{"formula": "bixbyite In2O3", "sg": "Ia-3", "case": "C on O's site next to F on O's site, charge 0, spin 1/2, about C1 symmetry, nucleus: In with 4 O at 2.11 to 2.23 Å and 1 C at 2.17 Å, 2.17 Å from the atom with the most spin", "xc": "PBEsol on HSE06 geometries", "remark": "this charge is never the stable one; the sign means little, as η is near 1", "e²Qq/h of ¹¹⁵In [MHz]": -326}